| Formula | Symmetry | Theory | Result |
|---|---|---|---|
| Mg₁₇Ni₁₈O₃₆Rh | P1̄, triclinic | r2SCAN+U | density 5.36 g/cm³; energy above competing phases 25 meV/atom |
| Ba3Bi2MgO9 | P63/mmc | r2SCAN | energy of formation -2.15 eV per atom |
| DyTm2Ru2GaGe2 | Cmcm | r2SCAN | energy of formation -0.76 eV per atom |
| GeO₆Ti₂ | Cc, monoclinic | r2SCAN | volume 13.3 Å³ per atom |